AlAu3NiPd3 [C2/c] was studied in EAM (force field) (remark: doubtful: it relaxed to a cell whose proportions differ from the given one's by over 8%), where its mean atomic volume equals 15.4 Å3/atom.

Hf5NbRh4 [P4/mmm] was studied in MACE-MPA-0 (machine-learned potential), where its mean atomic volume equals 18.0 Å3/atom.

AgCNTe [Pnnm] was studied in r2SCAN, where its mean atomic volume equals 25.8 Å3/atom.

Within PBEsol, Al3As4Ga4InSb4 [Cm] is found to have a mean atomic volume of 27.0 Å3/atom.

Within r2SCAN, TiWRu3Ni3 [P-4m2] is found to have a mean atomic volume of 12.8 Å3/atom.

Cd4S5Zn [R3m] was studied in Stillinger-Weber (force field), where its mean atomic volume equals 23.7 Å3/atom.

Within PBEsol, MnPd4 [I4/m] (remark: not the ground state) is found to have a mean atomic volume of 14.5 Å3/atom.

Ge3Si5Sn2 [Cm] was studied in PBEsol, where its mean atomic volume equals 23.3 Å3/atom.